Relaxed structures from a DFT study of N on O's site near the interface of Al2O3 on Al0.25Ga0.75N(0001)

They can include metastable forms and reference structures, such as a clean host or a free molecule. Learned potentials proposed many of the starting structures, and made any amorphous part.

A periodic cell (Al142Ga112H8N151O157, charge +3, net moment 2 μB), relaxed in HSE06:
570
Lattice="11.037 11.47 0 -11.92 11.47 0 -0.3357 -0.4538 23.5157" pbc="T T T"
N 3.063 12.346 0.013
N -8.417 12.353 0.034
N 5.138 14.649 0.045
N -6.333 14.651 0.043
N 2.534 4.004 0.123
N -0.525 4.792 0.118
N -3.637 5.49 0.07
N 0.822 10.083 0.052
N 2.094 15.461 0.128
N -0.96 16.251 0.146
N -4.069 16.965 0.078
N 0.377 21.554 0.093
N 0.361 1.679 0.203
N 4.738 6.314 0.165
N -4.548 8.588 0.193
N 3.987 9.316 0.226
N -0.076 13.145 0.207
N -3.187 13.86 0.169
N 8.285 13.864 0.164
N 4.27 17.756 0.215
N 1.747 7.08 0.275
N -1.428 7.839 0.323
N -7.51 9.329 0.279
N -2.353 10.913 0.33
N 9.105 10.903 0.315
N -5.375 11.632 0.33
N 6.097 11.626 0.332
N 1.3 18.545 0.301
N 6.941 8.584 0.37
N -1.882 19.295 0.366
Ga 2.58 10.614 0.749
Al -6.737 12.925 0.742
Al 4.736 12.932 0.738
Ga -9.732 13.647 0.728
Ga 1.747 13.64 0.733
Ga -4.56 15.173 0.703
Ga 6.909 15.188 0.697
Ga -0.999 3.004 0.755
Ga 1.222 5.256 0.806
Ga -1.908 5.998 0.807
Ga -4.937 6.762 0.788
Al 3.494 7.572 0.838
Ga 0.362 8.348 0.848
Ga -8.895 10.621 0.781
Ga -0.512 11.331 0.806
Ga -1.434 14.459 0.776
Ga -7.597 15.941 0.755
Ga 3.882 15.932 0.78
Ga 0.794 16.718 0.828
Ga -2.336 17.452 0.847
Ga -0.961 22.808 0.807
Ga -2.803 9.085 0.901
Al -5.797 9.833 0.881
Al 5.657 9.855 0.924
Al -3.627 12.177 0.892
Al 7.847 12.185 0.888
Ga -5.383 18.186 0.857
Al 3.053 19.044 0.864
Ga -0.073 19.816 0.878
Ga 8.72 9.105 0.981
N -0.968 2.969 2.706
N 4.316 4.498 2.713
N -4.963 6.798 2.741
N 3.401 7.561 2.725
N -8.928 10.668 2.736
N 2.554 10.665 2.709
N -0.531 11.371 2.747
N -6.748 12.868 2.679
N 4.727 12.866 2.679
N -9.769 13.64 2.699
N 1.71 13.637 2.705
N -1.406 14.437 2.723
N -4.521 15.197 2.695
N 6.949 15.196 2.692
N 3.868 15.96 2.736
N 2.953 19.03 2.748
N 1.234 5.304 2.753
N -1.874 6.013 2.759
N 6.519 6.785 2.782
N 0.391 8.309 2.786
N -2.757 9.089 2.816
N -5.818 9.892 2.761
N 5.651 9.898 2.789
N 10.942 11.369 2.752
N 7.798 12.149 2.766
N -3.678 12.152 2.767
N 0.795 16.77 2.776
N -2.312 17.479 2.792
N -0.051 19.774 2.814
N 8.734 9.093 2.875
Ga 2.546 3.977 3.331
Al -5.418 11.653 3.344
Al -8.479 12.403 3.337
Al 2.998 12.4 3.336
Ga -6.285 14.667 3.319
Ga 5.191 14.668 3.327
Ga 0.362 1.7 3.35
Ga -0.537 4.748 3.372
Ga -3.653 5.503 3.357
Ga 4.739 6.281 3.369
Al 1.676 7.046 3.362
Ga -1.415 7.805 3.374
Ga -4.527 8.577 3.409
Ga 6.95 8.58 3.427
Ga -7.61 9.365 3.356
Ga 3.856 9.366 3.359
Ga 0.806 10.116 3.388
Ga -2.316 10.886 3.391
Ga 9.165 10.903 3.419
Al 6.058 11.664 3.355
Ga -0.078 13.163 3.361
Ga -3.187 13.941 3.364
Ga 8.288 13.948 3.352
Ga 2.105 15.442 3.356
Ga -0.969 16.211 3.401
Ga -4.086 16.961 3.39
Ga 4.307 17.753 3.36
Al 1.241 18.513 3.391
Ga -1.844 19.268 3.417
Ga 0.365 21.588 3.405
N -5.405 11.651 5.243
N 0.305 1.726 5.309
N -2.707 2.48 5.312
N 2.538 3.98 5.282
N -0.564 4.709 5.33
N -3.679 5.545 5.311
N -6.696 6.315 5.319
N 4.785 6.318 5.32
N 1.653 7.039 5.26
N -1.456 7.84 5.323
N -7.646 9.387 5.306
N 3.828 9.391 5.303
N 0.815 10.133 5.332
N -2.315 10.842 5.343
N 6.073 11.658 5.252
N -8.52 12.371 5.252
N 2.954 12.372 5.255
N -0.138 13.196 5.32
N -3.146 13.95 5.323
N -6.28 14.689 5.278
N 5.191 14.689 5.285
N 2.091 15.449 5.31
N -4.113 17.016 5.336
N 1.214 18.506 5.29
N -4.5 8.563 5.358
N 6.981 8.566 5.375
N -10.661 10.129 5.353
N 9.167 10.848 5.366
N -1.001 16.18 5.36
N -1.888 19.307 5.362
Ga 2.092 2.196 5.926
Al -0.985 2.963 5.934
Ga -4.074 3.738 5.913
Ga 4.309 4.503 5.879
Ga 1.21 5.254 5.922
Ga -1.885 6.03 5.908
Al -4.959 6.807 5.906
Al 6.523 6.809 5.916
Ga -8.058 7.585 5.92
Ga 3.41 7.586 5.9
Ga 0.331 8.333 5.912
Al -2.755 9.088 5.922
Al 8.731 9.092 5.937
Ga -5.854 9.87 5.911
Ga 5.621 9.877 5.909
Al -8.931 10.636 5.92
Al 2.535 10.639 5.914
Ga -3.643 12.151 5.922
Ga 7.836 12.161 5.928
Ga -6.75 12.901 5.892
Ga 4.724 12.907 5.9
Ga 1.645 13.665 5.947
Ga -4.513 15.205 5.924
Ga 3.866 15.98 5.896
Ga -2.321 17.497 5.941
Ga -0.096 19.8 5.949
Ga -0.091 -0.073 5.961
Ga -0.543 11.392 5.955
Al -1.425 14.431 5.955
Ga 0.772 16.726 5.961
N -0.995 2.914 7.848
N 4.257 4.496 7.82
N -4.962 6.81 7.795
N 6.522 6.818 7.809
N 3.405 7.628 7.85
N -2.744 9.108 7.819
N 8.747 9.11 7.838
N -8.917 10.617 7.822
N 2.545 10.618 7.813
N -6.768 12.922 7.844
N 3.807 15.972 7.843
N -0.062 -0.04 7.922
N 2.051 2.235 7.903
N -4.057 3.706 7.87
N 1.231 5.227 7.897
N -1.878 6.019 7.852
N -8.066 7.628 7.877
N 0.321 8.328 7.859
N -5.907 9.881 7.862
N 5.57 9.888 7.86
N -0.52 11.429 7.915
N -3.652 12.185 7.883
N 7.831 12.186 7.89
N 4.707 12.925 7.855
N 1.601 13.706 7.933
N -1.438 14.388 7.873
N -4.493 15.186 7.881
N 0.787 16.703 7.945
N -2.317 17.494 7.887
N -0.104 19.79 7.906
Al 2.552 3.978 8.447
Ga -6.737 6.308 8.408
Ga 4.731 6.303 8.368
Ga -4.532 8.621 8.424
Ga 6.951 8.637 8.419
Al 3.833 9.385 8.433
Ga -6.304 14.708 8.422
Ga 5.17 14.717 8.435
Al 0.326 1.71 8.512
Al -2.742 2.462 8.451
Ga -0.588 4.729 8.481
Ga -3.652 5.53 8.453
Ga 1.639 7.055 8.455
Ga -1.444 7.802 8.483
Al -7.634 9.384 8.465
Ga -10.668 10.106 8.518
Ga 0.785 10.101 8.51
Ga -2.305 10.893 8.489
Ga 9.187 10.904 8.483
Ga -5.433 11.666 8.493
Ga 6.047 11.674 8.493
Ga -8.532 12.404 8.493
Ga 2.943 12.397 8.491
Al -0.13 13.166 8.536
Al -3.189 13.924 8.459
Al 2.108 15.451 8.485
Ga -1.033 16.199 8.519
Ga -4.091 17.004 8.475
Ga 1.226 18.524 8.517
Ga -1.874 19.274 8.508
N -2.714 2.485 10.342
N -6.736 6.292 10.329
N 4.724 6.289 10.289
N 3.818 9.41 10.328
N -3.174 13.95 10.345
N 2.624 3.997 10.359
N -3.688 5.541 10.406
N 1.626 7.03 10.419
N -1.45 7.77 10.433
N -4.56 8.695 10.36
N 6.931 8.726 10.365
N -7.642 9.419 10.368
N -2.296 10.893 10.441
N 9.215 10.912 10.441
N -6.326 14.748 10.36
N 5.14 14.757 10.381
N 2.171 15.466 10.411
N 0.304 1.717 10.464
N -0.624 4.713 10.462
N -10.625 10.062 10.489
N 0.817 10.052 10.478
N -5.481 11.679 10.459
N 6.009 11.685 10.467
N -8.561 12.383 10.468
N 2.921 12.364 10.467
N -0.162 13.164 10.497
N -1.092 16.193 10.509
N -4.137 17.041 10.453
N 1.227 18.497 10.511
N -1.878 19.252 10.479
Ga -4.091 3.728 10.905
Al 4.356 4.563 10.922
Ga 1.206 5.21 10.864
Ga -4.996 6.869 10.938
Ga 6.438 6.897 10.88
Ga 3.412 7.588 10.865
Ga -4.536 15.199 10.909
Ga 0.75 16.674 10.927
Ga 2.083 2.253 11.04
Al -1.024 2.952 11.012
Ga -8 7.607 10.979
Ga -2.761 9.112 10.982
Ga 8.744 9.148 10.975
Al -5.894 9.905 10.967
Al 5.551 9.919 10.952
Ga 7.83 12.178 11.041
Ga -6.806 12.994 11.017
Ga 4.672 12.996 11.011
Ga 1.633 13.691 11.021
Al -1.5 14.409 11.033
Al 3.91 16.053 10.97
Ga -1.963 6.023 11.148
Ga 0.302 8.264 11.109
Al -8.921 10.626 11.104
Al 2.519 10.601 11.067
Ga -11.961 11.344 11.102
Ga -3.667 12.162 11.057
Ga -0.105 19.751 11.113
Ga -0.535 11.287 11.159
Ga -2.42 17.519 11.202
H -3.654 12.2 12.598
H 7.89 12.218 12.586
O 1.166 5.014 12.711
O -4.911 7.307 12.715
O 3.61 7.395 12.696
O 6.378 7.451 12.655
O -6.125 9.87 12.711
O 5.179 9.887 12.681
O -7.249 16.209 12.684
O 4.234 16.265 12.743
O -7.652 7.478 12.791
O -2.455 8.944 12.807
O -7.162 13.518 12.849
O 4.31 13.515 12.849
O 6.882 14.842 12.757
O -4.579 14.916 12.758
O 0.57 16.453 12.78
O -1.052 2.985 12.852
O 2.511 10.795 12.864
O -11.643 10.858 12.921
O -8.838 10.852 12.903
O -1.54 14.438 12.87
O -2.883 20.469 12.853
O 1.893 2.456 12.977
O -2.49 6.101 12.996
O 0.189 7.884 13.021
O -0.301 10.719 12.972
O 1.457 13.862 12.969
O -0.258 19.424 13.072
O -3.04 17.748 13.155
Al -3.993 19.217 13.39
Al -3.356 7.625 13.534
Al 4.974 8.257 13.527
Al -6.225 14.887 13.6
Al 0.089 14.897 13.583
Al 5.207 14.94 13.576
Al -2.678 2.88 13.686
Al 0.534 3.573 13.667
Al 3.777 5.912 13.699
Al -6.169 8.258 13.681
Al 0.762 6.386 13.767
Al -7.265 10.707 13.802
Al 4.07 10.791 13.812
Al -3.18 14.374 13.781
Al 3.472 17.517 13.829
Al 0.295 17.876 13.806
Al -1.227 20.875 13.785
Al -0.956 9.17 13.913
Al 2.906 13.623 13.97
Al -8.571 13.69 13.969
Al 1.101 11.116 14.123
Al -10.259 11.295 14.171
O -0.403 5.348 14.597
O -3.212 12.784 14.626
O 8.22 12.768 14.634
O 2.298 6.151 14.68
O 4.93 6.733 14.713
O -4.521 8.536 14.74
O 5.187 11.818 14.728
O -0.963 17.128 14.746
O 1.868 17.672 14.683
Al -2.177 5.705 14.786
O 4.14 9.301 14.801
O -6.38 11.862 14.798
O 3.611 15.044 14.831
O -7.774 15.093 14.832
O -6.41 6.757 14.922
O 7.105 8.358 14.897
O -7.22 9.294 14.854
O 2.78 12.101 14.943
O 0.448 0.894 15.011
O -2.501 3.942 15.033
O -1.886 7.601 14.981
O 9.596 10.248 14.992
O -8.827 12.263 15.012
O 0.044 12.312 14.995
Al -2.758 17.306 14.963
O 0.745 9.661 15.114
O -10.608 9.803 15.111
O -2 10.199 15.086
O -5.236 14.368 15.065
O 6.116 14.482 15.095
O -2.915 15.493 15.084
Al -1.723 11.917 15.195
Al 9.762 11.965 15.222
Al 6.544 12.764 15.23
O 0.276 14.876 15.334
O 0.86 3.394 15.409
Al -4.867 12.527 15.41
O -3.972 5.857 15.507
O -2.482 19.147 15.632
O -4.515 17.26 15.682
Al 6.227 7.053 15.785
Al 8.442 9.192 15.783
Al -3.461 9.521 15.812
Al -4.978 7.234 16
Al -3.988 4.171 16.197
Al -4.461 15.522 16.239
Al -0.154 4.733 16.335
Al -7.396 12.234 16.339
Al 4.192 12.158 16.323
Al -0.676 16.153 16.281
Al 2.277 6.334 16.442
O -4.214 10.987 16.365
Al -7.413 9.02 16.544
Al 3.957 9.03 16.491
Al 0.119 13.396 16.531
Al 1.829 17.858 16.454
Al 0.564 1.958 16.557
Al -7.59 15.342 16.597
Al 3.906 15.355 16.565
O -8.964 8.127 16.739
O 2.467 8.089 16.719
O -1.562 12.715 16.737
O -1.156 1.284 16.752
O -1.781 5.671 16.815
Al 0.96 9.129 16.764
Al 0.704 20.799 16.777
O 0.68 6.122 16.938
Al -1.837 7.462 16.916
O 7.629 10.123 16.949
O 5.985 12.515 16.879
O 0.146 17.695 16.909
O -3.491 8.169 16.969
O -5.746 12.794 17.016
O -2.205 17.025 16.967
O 5.193 7.832 17.058
O -8.087 13.746 17.133
O 3.576 13.684 17.123
Al -1.445 18.653 17.056
O -6.157 7.936 17.221
O 5.475 15.913 17.238
O 3.271 5.15 17.297
O -0.682 8.782 17.297
O 4.013 10.628 17.274
O -7.526 10.661 17.269
O -6.012 15.836 17.285
O 2.737 16.571 17.261
O -0.895 20.334 17.329
O -0.619 14.858 17.548
O -0.221 3.395 17.552
O -3.005 3.661 17.667
O -3.46 15.025 17.688
Al 6.939 11.442 17.811
Al -4.75 11.716 17.901
O 1.134 12.779 17.918
Al -2.286 13.748 17.939
Al -1.89 2.332 17.954
O -10.395 12.807 17.998
O -4.422 18.845 18.23
O 1.598 9.8 18.344
O -9.797 9.869 18.433
Al -2.401 5.218 18.564
O 8.107 12.433 18.603
O -3.395 12.484 18.624
Al -2.848 16.507 18.585
Al 4.928 7.497 18.763
Al -8.647 13.703 18.811
Al 2.881 13.691 18.78
O -1.95 18.708 18.838
O -1.733 7.12 18.855
Al -6.389 7.572 18.947
Al -1.19 9.186 18.986
Al -1.523 20.67 19.001
N 6.819 7.853 19.116
O 5.94 10.649 19.105
O -5.576 10.68 19.066
Al -10.359 11.421 19.148
Al 1.108 11.385 19.072
Al -6.022 15.944 19.11
Al 5.45 16.016 19.07
O 2.103 3.587 19.208
O 3.787 8.721 19.229
Al -7.406 10.563 19.207
Al 4.125 10.581 19.21
O -0.605 10.909 19.162
O 1.681 15.029 19.195
O -1.027 22.411 19.172
Al 0.265 3.358 19.335
Al 2.911 5.2 19.262
O 4.664 5.891 19.322
O -7.703 8.719 19.266
O -2.774 9.992 19.258
Al -0.154 14.818 19.342
Al 2.496 16.667 19.264
O 4.199 17.38 19.274
O 1.715 6.569 19.352
O 2.985 11.989 19.435
O 1.26 18.032 19.362
O -0.946 2.062 19.495
O -0.834 4.838 19.484
Al 1.949 8.371 19.517
O 8.804 9.939 19.46
O -8.504 12.016 19.483
O -1.342 13.497 19.466
O 4.35 14.661 19.526
O -1.269 16.309 19.517
O -3.943 5.11 19.574
Al -2.057 11.812 19.587
Al 9.449 11.843 19.609
O -7.146 14.632 19.56
O -4.36 16.517 19.607
Al 1.557 19.854 19.572
Al -0.174 6.562 19.679
Al -4.367 9.594 19.734
O -4.966 7.997 19.81
Al 7.17 9.634 19.755
Al -0.559 18.039 19.799
O 0.147 8.422 19.957
O -0.235 19.943 20.049
O 1.175 11.11 20.995
O -10.318 11.128 21.053
O 0.553 3.533 21.212
O 3.063 5.046 21.172
O -7.484 10.531 21.192
O 4.014 10.534 21.161
O -5.19 13.484 21.225
O 6.272 13.463 21.23
O 0.118 14.991 21.217
O 2.609 16.493 21.174
O 2.11 8.584 21.322
O -2.619 11.983 21.301
O 8.813 11.962 21.308
O -0.652 6.278 21.446
O -9.371 8.571 21.392
O 2.974 13.659 21.427
Al 4.788 14.319 21.435
O -6.112 16.132 21.398
O 5.349 16.147 21.41
O -2.542 3.757 21.48
Al -3.886 5.037 21.526
O 5.006 7.598 21.483
O 7.187 9.529 21.491
O -4.246 9.666 21.504
O -8.515 13.671 21.459
Al -6.698 14.294 21.457
O -2.967 15.217 21.5
O -1.117 17.733 21.5
O -3.449 6.83 21.608
O -6.637 7.544 21.605
O -1.439 9.186 21.619
Al 0.5 9.509 21.623
Al -8.721 11.842 21.58
Al 2.754 11.84 21.553
Al -4.321 16.475 21.556
O -3.934 18.332 21.587
Al -0.886 4.459 21.723
O -1.874 20.621 21.698
Al 0.084 20.976 21.672
Al 2.243 3.558 21.76
Al 4.509 5.82 21.811
Al -4.84 7.977 21.765
Al -3.58 13.484 21.795
Al 7.883 13.501 21.791
Al 1.811 15.007 21.766
Al -1.315 15.901 21.761
Al -7.761 8.926 21.935
Al 3.731 8.932 21.88
Al 4.027 17.276 21.87
Al -1.838 7.449 22.014
Al 8.751 10.337 22.004
Al -2.726 10.373 22.029
Al 6.671 7.955 22.092
Al -2.287 18.915 22.065
H 0.023 1.203 22.7
H -0.424 12.676 22.704
H 1.375 6.644 22.772
H -5.681 11.15 22.822
H 5.769 11.158 22.824
H 0.944 18.12 22.799
